AlCu, (001) film, ~13 Å thick, indexed on the ordered crystal's axes, outermost Cu replaced by Au by DFT (LDA) => density of electronic states g(E) within roughly 0.2 eV on either side of the Fermi level 0.304 states/eV per atom
W2Mo, (001) film, t ≈ 14 Å, outermost W atoms replaced with Ta by DFT (LDA) => density of electronic states g(E) within roughly 0.2 eV on either side of the Fermi level 0.942 states/eV per atom
ZrTi5N6 (100) surface (No. 12), slab thickness = 12.8 Å by DFT-PBEsol => density of electronic states g(E) within roughly 0.2 eV on either side of the Fermi level 0.418 states/eV per atom
cubic copper diselenide (001) surface, slab thickness = 12.1 Å by DFT-PBEsol => density of electronic states g(E) within roughly 0.2 eV on either side of the Fermi level 0.564 states/eV per atom
FeCoPtNi (110) surface (No. 25), slab thickness = 6.3 Å by DFT-PBEsol => density of electronic states g(E) within roughly 0.2 eV on either side of the Fermi level 0.983 states/eV per atom, spin polarisation near the Fermi level -71.44 %, highest spin magnetic moment among all atomic sites 2.912 Bohr magnetons
HfTaNbC3 (110) surface (No. 107), slab thickness = 4.5 Å by rSCAN => density of electronic states g(E) within roughly 0.2 eV on either side of the Fermi level 0.368 states/eV per atom
diniobium carbide (Nb2C) (No. 164), (10-10) surface, slab thickness = 13.5 Å by DFT-PBEsol => density of electronic states g(E) within roughly 0.2 eV on either side of the Fermi level 0.644 states/eV per atom
dititanium oxide (Ti2O), (10-10) film, t ≈ 10 Å, outermost Ti atoms replaced with Ge by DFT-PBE => density of electronic states g(E) within roughly 0.2 eV on either side of the Fermi level 0.518 states/eV per atom
gold (Au), (111) surface, slab thickness = 14.4 Å by DFT-PBE => density of electronic states g(E) within roughly 0.2 eV on either side of the Fermi level 0.299 states/eV per atom
Ag, (0001) film, about 7 Å thick, with Cu for the outermost Ag by DFT-PBE (remark: doubtful) => density of electronic states g(E) within roughly 0.2 eV on either side of the Fermi level 0.365 states/eV per atom
In2NP (R3m) by DFT-PBE => density of electronic states g(E) within roughly 0.2 eV on either side of the Fermi level 0.121 states/eV per atom
PtNiCuAl2 (11-20) surface (No. 156), slab thickness = 4.1 Å by DFT-PBE => density of electronic states g(E) within roughly 0.2 eV on either side of the Fermi level 0.492 states/eV per atom
LuIn3 (111) surface (No. 221), slab thickness = 7.8 Å by DFT-PBE (remark: doubtful) => density of electronic states g(E) within roughly 0.2 eV on either side of the Fermi level 0.569 states/eV per atom
tr6-calcium disilicide by DFT-r2SCAN => density of electronic states g(E) within roughly 0.2 eV on either side of the Fermi level 0.150 states/eV per atom
ordered W0.4Mo0.6 (100) surface (No. 12), slab thickness = 10.5 Å by DFT-PBE => density of electronic states g(E) within roughly 0.2 eV on either side of the Fermi level 0.828 states/eV per atom
ordered NiGe0.5Si0.5 (010) surface (No. 11), slab thickness = 3.4 Å by DFT-PBE => density of electronic states g(E) within roughly 0.2 eV on either side of the Fermi level 0.630 states/eV per atom